[r2SCAN ΔSCF on r2SCAN+rVV10 geometries] bare α-Al2O3(0001), surface Al atom (bonded to 5 O; 1.5 Å below the adsorbate-free surface's top heavy atom) beside reacted SiHMe3 (split into C2H7Si (on Al and O) and CH3 (on Al)), coverage 0.73 per nm² (remark: its lab check passed, but had no case like this; its calibration, in a metal, may not carry over; other products may be lower): Al 2p3/2 XPS binding energy referred to the vacuum level of the surface before adsorption and calibrated to a single measured peak = 78.97 eV
[HSE06 ΔSCF on r2SCAN+rVV10 geometries] clean (10-10)-oriented AlN surface, surface Al atom (bonded to 3 N and H; 0.1 Å below the adsorbate-free surface's top heavy atom) beside reacted SiHMe3 (split into C2H7Si (on Al and N) and CH3 (on Al)), coverage 1.08 per nm² (remark: its lab check passed, but had no case like this; its calibration, in a metal, may not carry over; other products may be lower): Al 2p3/2 XPS binding energy referred to the vacuum level of the surface before adsorption and calibrated to a single measured peak = 77.85 eV
[PBEsol ΔSCF on r2SCAN+rVV10 geometries] bare NiAl(110), surface Al atom (bonded to 6 Ni and 3 Al, and to O of the adsorbate; 0.1 Å above the adsorbate-free surface's top heavy atom) beside reacted W(CO)6 (split into C5O5W (on Al and Ni) and CO (on Ni)), coverage 1.08 per nm² (remark: its lab check passed, but had no case like this; its calibration, in a metal, may not carry over; other products may be lower): Al 2p3/2 XPS peak position on a Fermi-referenced binding-energy scale calibrated with one measured line = 72.93 eV
[r2SCAN ΔSCF on r2SCAN+rVV10 geometries] clean (110)-oriented RuAl surface, surface Al atom (bonded to 6 Ru and 2 Al, and to Si of the adsorbate; 0.2 Å above the adsorbate-free surface's top heavy atom) beside reacted SiH3(NiPr2) (split into C6H15NSi (on Al and Ru) and 2 × H (on Ru)), coverage 1.00 per nm² (remark: its lab check passed, but had no case like this; its calibration, in a metal, may not carry over; other products may be lower): Al 2p3/2 XPS peak position on a Fermi-referenced binding-energy scale calibrated with one measured line = 72.29 eV